DFT results

CaZnAsH in R-3m, As_Zn (q = 0) defect, simulation box of 56 atoms by PBEsol → net spin moment of the cell 1 μB, largest spin moment on one atom 0.133 μB
Li7TaO6 in R3, Ge_Li defect (site 1 of 3), 1 of 14 replaced by WC → net spin moment of the cell 1 μB, largest spin moment on one atom 0.631 μB
AgCu2VSe4 in P-42m, Ag_V (q = 0) defect, simulation box of 32 atoms by PBEsol (remark: doubtful: the moment doesn't fit the electron count, so bands are partly filled on this k-mesh) → net spin moment of the cell 0.924 μB, largest spin moment on one atom 0.081 μB
Mo3VS6Se2 in P3m1, Vac_S (q = 0) defect (site 3 of 6), simulation box of 36 atoms by HISS → net spin moment of the cell 3.133 μB, largest spin moment on one atom 1.194 μB
γ-Si3N4 in Fd-3m, Nb substituting for Si (6-fold site), 16.7% Nb by LAK → net spin moment of the cell 1 μB, largest spin moment on one atom 0.843 μB
ordered In0.75Al0.25P in I-42m, V_In (q = 0) defect (site 2 of 2), simulation box of 32 atoms by DD-r2SCANH (remark: doubtful) → net spin moment of the cell 0.500 μB, largest spin moment on one atom 0.066 μB
SrV3O7 in Pmmn, Mn_V defect (10-fold site), 1 of 12 replaced by PBEsol → net spin moment of the cell 14 μB, largest spin moment on one atom 2.334 μB
2H-silver, Mn_Ag defect, 1 of 36 replaced by PBEsol (remark: doubtful) → net spin moment of the cell 4.514 μB
ScIn3S6 in R3, As_S defect (site 2 of 2), 1 of 18 replaced by PBEsol (remark: doubtful) → net spin moment of the cell 0.111 μB, largest spin moment on one atom 0.046 μB
ZnN6 in P1, neutral Ag interstitial, 28-atom cell by r2SCAN+D3(BJ)-ATM → net spin moment of the cell 1 μB, largest spin moment on one atom 0.125 μB
triclinic bismuth niobate, Zn_Bi defect (6-fold site), 1 of 4 replaced by PBEsol (remark: doubtful: the moment doesn't fit the electron count, so bands are partly filled on this k-mesh) → net spin moment of the cell 0.847 μB, largest spin moment on one atom 0.135 μB
zinc-blende BeSe in F-43m, Rh substituting for Be, 1 in 27 by r2SCAN+D3(BJ) → net spin moment of the cell 3 μB, largest spin moment on one atom 1.601 μB